Au8Mg3 (space group C2/m, monoclinic) by r2SCAN meta-GGA => plasma frequency 6.69 eV, rms Fermi velocity 10.6 ×10⁵ m/s, resistivity times mean free path 12.3 ×10⁻¹⁶ Ω m², lowest plasma frequency 5.90 eV, highest plasma frequency 7.77 eV, resistivity times mean free path along best axis 9.39 ×10⁻¹⁶ Ω m²
AuPS2 (space group Cm) by HSE06 hybrid DFT => calculated band gap 0.99 eV
Zn2Pt4Pd3 (space group C2/m, monoclinic) by r2SCAN meta-GGA => states at the Fermi level per eV per atom of its element (Pd 4d) 0.66, states at the Fermi level per eV per atom of its element (Pt 5d) 1.07, states at the Fermi level per eV per atom of its element (Zn 3d) 0.005
Sm2Te4O11 (space group C2/c, monoclinic) by r2SCAN meta-GGA => mean electron effective mass 2.00 electron masses
CaIn2O4 (space group Cmcm) by r2SCAN meta-GGA => electron mass (along c) 0.26 m_e, electron mass (along a) 0.28 m_e, electron mass (along b) 0.29 m_e
KCuO2 (potassium cuprate(III)) (space group Cmcm, orthorhombic) by r2SCAN meta-GGA => electron density of states mass 3.7 m_e, effective density of conduction states at 300 K 1.8e+20 per cm³, distance to the next conduction band 0.00 eV, hole mass 3.1 m_e, hole density of states mass 7.2 m_e, effective density of valence states at 300 K 4.8e+20 per cm³
RuCoCaC2 (space group I-4m2, tetragonal) by r2SCAN meta-GGA => field gradient Vzz (Ca) -2.49 ×10²¹ V/m², field gradient's asymmetry (Ca) 0.00, quadrupole coupling size (Ca) 2.46 MHz, highest NQR line (Ca) 0.527 MHz, field gradient Vzz (Co) 0.91 ×10²¹ V/m², field gradient's asymmetry (Co) 0.00
CuCa2Ge3 (space group P6/mmm, hexagonal) by r2SCAN meta-GGA => states at the Fermi level per eV per atom of its element (Ca 3d) 0.31, states at the Fermi level per eV per atom of its element (Cu 3d) 0.059, states at the Fermi level per eV per atom of its element (Ge 4s) 0.010, states at the Fermi level per eV per atom of its element (Ge 4p) 0.22
BaGeF4 (space group P4/nmm, tetragonal) by r2SCAN+rVV10 shifted to the HSE06 gap => refractive index at long wavelengths 1.72, electronic permittivity 2.94, refractive index at 589 nm 1.74, birefringence at long wavelengths 0.073, birefringence at 589 nm 0.085, Abbe number 35
CdCa5Se6 (space group C2/m, monoclinic) by r2SCAN+rVV10 shifted to the HSE06 gap => onset of direct absorption at 1 per μm 3.01 eV, calculated onset above band gap 0.02 eV, onset of direct absorption at 10 per μm 3.84 eV, direct absorption at 589 nm 0.00 per μm, efficiency of an ideal solar cell 0.5 μm thick by direct absorption 4.4 %
MgRaF4 (space group Cmc21, orthorhombic) by r2SCAN meta-GGA => electron mass (along b) 0.43 m_e, electron mass (along a) 0.44 m_e, electron mass (along c) 0.45 m_e
antifluorite Na2S (space group Fm-3m) by r2SCAN meta-GGA => elastic constant (C11) 58.0 GPa, elastic constant (C12) 17.3 GPa, elastic constant (C44) 19.3 GPa [lab value: C11 81.4 GPa (antifluorite), C12 33.4 GPa (antifluorite), C44 21.3 GPa (antifluorite)]
Cu3PdY3 (space group Imm2, orthorhombic) by r2SCAN meta-GGA => states at the Fermi level 0.71 per eV per atom
Ca3Zn2Ge3 (space group Cmcm) by r2SCAN meta-GGA => mean Bader basin volume (Ca) 14.7 Å³, mean Bader basin volume (Zn) 19.0 Å³, mean Bader basin volume (Ge) 29.9 Å³
DyPmTl2S4 (space group P2/m, monoclinic) by r2SCAN+rVV10 shifted to the HSE06 gap (remark: 4f levels left out) => calculated onset above band gap 0.98 eV, onset of direct absorption at 10 per μm 3.75 eV, direct absorption at 589 nm 0.00 per μm, efficiency of an ideal solar cell 0.5 μm thick by direct absorption 3.0 %
Cu2BSe3 (space group Cmc21) by r2SCAN meta-GGA => resistivity times mean free path along worst axis 34.3 ×10⁻¹⁶ Ω m²